DFT results

* monoclinic zirconia [P2_1/c], complex of Ga incorporated on the Zr sublattice and Ta incorporated on the Zr sublattice: r2SCAN metastable E(−/2−) - E_VBM 4.36 eV